Simulation summary

BiLaCaSrO6 (Pc); DFT-r2SCAN; electron polaron level below the CBM 1.97 eV; energy gain on self-trapping of an excess electron 0.84 eV; E_CBM − E_level for an electron self-trapped on bismuth 1.97 eV